Calculated properties

formula & case & functional & remark & ΔE$_{seg}$ from layer 8 to layer 3 (negative values favour segregation) [eV] \\
\hline
(111) diamond surface with H coverage & neutral S atom on C's site, cell cross-section 0.88 nm² parallel to the surface & r2SCAN+rVV10 & this method missed its lab check; a carrier lies partly on the slab's underside; its electronic state is in doubt; the dopant has lost some of that site's bonds & -1.77 \\